Computed values

Ge1 Sn3 Zr8 (I4mm, #107); r2SCAN; density of states within about 0.4 eV of the Fermi level 0.753 states/eV per atom; highest zone-centre vibration of the computed cell 246.7 cm⁻¹; energy of mixing from Zr2Ge and Zr2Sn in the P4/nmm structure 16.00 meV/atom
Ga2 Mg1 Ni2 Y1 (C2/m, #12); r2SCAN+rVV10; density of states within about 0.4 eV of the Fermi level 0.583 states/eV per atom
As1 Ge5 Ta3 (C2, #5); r2SCAN; density of states within about 0.4 eV of the Fermi level 0.315 states/eV per atom; shear modulus (Hill average) 112.6 GPa; Young's modulus (Hill average) 273.6 GPa; highest zone-centre vibration of the computed cell 253.6 cm⁻¹; energy of mixing from TaGe2 and TaAs2 in the P6222 structure -5.857 meV/atom; Poisson's ratio (Hill average) 0.215
Cu6 In2 Rh3 Sn1 (C2/m, #12); optPBE-vdW; density of states within about 0.4 eV of the Fermi level 0.334 states/eV per atom; energy of mixing from RhCu2In and RhCu2Sn in the P4/mmm structure -7.724 meV/atom
Nb2 Re1 S8 Zr1 (P3m1, #156), ε_biax = +1.6% in the (0001) plane; rVV10 (remark: doubtful); density of states within about 0.4 eV of the Fermi level 0.558 states/eV per atom
AlAu2Cu9 (P-3m1); r2SCAN+D4; density of states within about 0.4 eV of the Fermi level 0.294 states/eV per atom; energy of mixing from AuCu3 and AlCu3 in the Pm-3m structure 20.53 meV/atom
TaNiB4 (Cmmm); HISS; density of states within about 0.4 eV of the Fermi level 0.219 states/eV per atom
C6 Mo1 Si4 Zr1 (Pmm2, #25); HSE12s; density of states within about 0.4 eV of the Fermi level 0.135 states/eV per atom